Calculated properties

| Crystal | Case | Theory | Remark | Reaction energy with each species adsorbed separately [eV] |
|---|---|---|---|---|
| N₂H₄(ad) → 2 NH₂(ad) on Mo(110) (NH precoverage: 7.1 nm⁻²) | 1.12 nm² cell | optB88-vdW//rev-vdW-DF2 | not checked against measurements; the layer has a lower arrangement that the search missed; the search may have missed a lower arrangement of the layer | -2.93 |